DFT results

We ran LDA on r2SCAN+rVV10 geometries on a freestanding anatase (I41/amd) TiO2 (101) slab with 6 cation layers (bare 2×1 supercell of 39 Å² with 1 Sr substituting for Ti and 1 O vacancy, dopants in cation layer 2 from the surface) (remark: not checked against measurements) and found that its solution energy (taking up rock-salt SrO and giving off rutile TiO2) is 1.046 eV per Sr and its change on doping in the vacuum-level step (face near the dopants minus far face) is 0.26 eV.